DFT results

pre-reactive complex for the protonolysis reaction Ta(CH₃)₃(OH)Cl + H₂O → Ta(CH₃)₃(OH)₂ + HCl in the gas phase, singlet
functional: ωB97X-D3(BJ)
distance between the H and Cl atoms that become bonded in the reaction: 3.13 Å
Mayer bond order (MBO) of the H–Cl bond created during the reaction: 0.00